Simulation summary

layered hexagonal (held flat) AlN with Cr on 33.3% of the cation sites, stress-free, one quasi-random Al32Cr16N48 cell | HSE06 on r²SCAN+rVV10 geometries (remark: not checked against measurements; a structure has almost no gap, so the k-mesh may be too coarse; an electronic state is unsure; sensitive to the k-mesh or electronic state) | energy relative to the wurtzite-type (B4) structure: -10.6 meV per formula unit
zinc- and titanium-codoped wurtzite AlN, with 25% and 25% of cation sites occupied, respectively, stress-free, one quasi-random Al24Zn12Ti12N48 cell, single domain | GGA-PBEsol (remark: not checked against measurements) | stiffness matrix element C11: 294 GPa | stiffness matrix element C12: 139 GPa | stiffness matrix element C13: 126 GPa | stiffness matrix element C33: 248 GPa | stiffness matrix element C44: 79 GPa
MgO [Fm-3m, no. 225], boron dopant on an oxygen site, charge +3, B relaxed off the site, like an interstitial beside a vacancy, no free-carrier scattering, 1e20 defects/cm³ | r²SCAN + T-matrix and Boltzmann transport (remark: this method missed its lab check on dopants that give free carriers; the defect's scattering is probably a little low) | lattice contribution to thermal conductivity at 300 K including boundary scattering with Lb = 20 nm: 14.0 W/(m K) | lattice contribution to thermal conductivity at 300 K including boundary scattering with Lb = 100 nm: 20.5 W/(m K) | lattice contribution to thermal conductivity at 300 K including boundary scattering with Lb = 1000 nm: 27.2 W/(m K)
a Ge vacancy near the interface of pseudomorphic Si0.75Ge0.25 on Si(001), 4.9 Å into the Si0.75Ge0.25 from interface 1, at a site bonded to 1 Ge + 3 Si | HSE (remark: one site in one model; one charge is only metastable; this method missed its lab check) | vertical transition level relative to the valence band maximum of Si₀.₇₅Ge₀.₂₅, q = +1 → 0: 0.09 eV | Franck-Condon relaxation energy in charge state 0 after the vertical transition from +1: 0.25 eV | mass-weighted distortion ΔQ (+1/0): 5.0 amu^½ Å